First-principles data

Q: What does DFT (r2SCAN) give for IrGa4Al in I4/mcm?
A: The stiffness matrix element C11 is 176 GPa, the stiffness matrix element C12 is 45.5 GPa, the stiffness matrix element C13 is 82.0 GPa, the stiffness matrix element C33 is 258 GPa, the stiffness matrix element C44 is 17.3 GPa and the stiffness matrix element C66 is 63.9 GPa.

Q: What does DFT (r2SCAN) give for WTi₅ in P6̄2m, hexagonal?
A: The DOS at the Fermi level is 1.37 per eV per atom.

Q: What does DFT (r2SCAN) give for MoNb₂Zr in Immm, orthorhombic?
A: The DOS at the Fermi level is 1.07 per eV per atom.

Task: estimate the DFT (r2SCAN) result for Pd₇ScAs₂ in I4/mmm, tetragonal.
Answer: stiffness matrix element C11 204 GPa, stiffness matrix element C12 128 GPa, stiffness matrix element C13 131 GPa, stiffness matrix element C33 197 GPa, stiffness matrix element C44 61.9 GPa and stiffness matrix element C66 36.4 GPa